* FePd5 (No. 155): PBEsol net magnetic moment 0.82 μB/atom
* Mg4Rh2CoAu (No. 166): PBEsol+SOC net magnetic moment 0.08 μB/atom